{"formula": "low-density a-InGaZnO4 (ρ = 4.75 g/cm³)", "case": "O atom (bonded to 1 In, 1 Ga and 1 Zn at 1.85 to 2.13 Å), quenched structure 6, no defects", "xc": "r2SCAN with semicore states", "remark": "such values missed their lab check; a learned potential made the glass; the sign means little, as η is near 1", "¹⁷O C_Q [MHz]": 5.13}